Calculations on CaCuAg [P6̄m2] with r2SCAN meta-GGA yield a width of hyperbolic range of 0.24 eV and a mean interband ε2 from 800 to 2500 nm of 12. Calculations on CsCaInBr6 [P312] with r2SCAN+rVV10 shifted to the HSE06 gap yield a refractive index at 589 nm (across c) of 1.77 and a refractive index at 589 nm (along c) of 1.76. With r2SCAN meta-GGA, we obtain for ordered Ta₀.₅Nb₀.₅Mo₇ [Cmmm] a states at the Fermi level of 0.48 per eV per atom. Calculations on A-site-ordered perovskite YCu₃Co₄O₁₂ with r2SCAN+U yield a formation energy of -1.4 eV/atom. With r2SCAN+rVV10, we obtain for ordered Sn₁.₅Ge₀.₅S₃ [P2₁/m] a mean Bader basin volume (Sn) of 18.0 Å³, a mean Bader basin volume (Ge) of 20.6 Å³ and a mean Bader basin volume (S) of 27.1 Å³. Calculations on NiV₂(NH₃)₂O₆ [Pnma] with r2SCAN+U yield an electrons per atom (filled shells, N 2p) of 4.3, a band centre from the valence band top (filled shells, N 2p) of -5.19 eV, an electrons per atom (filled shells, H 1s) of 0.4 and a band centre from the valence band top (filled shells, H 1s) of -6.50 eV. Calculations on Cs₂Au₂ThSe₄ [C2/m] with r2SCAN+rVV10 yield an energy above hull of 59 meV/atom, a cohesive energy of 4.15 eV/atom, a density of 7.31 g/cm³ and a formation energy with spin-orbit coupling of -1.217 eV/atom. With r2SCAN meta-GGA, we obtain for Co₃NiGa₄ [P4/mmm] a mean Bader basin volume (Co) of 12.0 Å³, a mean Bader basin volume (Ni) of 12.0 Å³ and a mean Bader basin volume (Ga) of 11.6 Å³.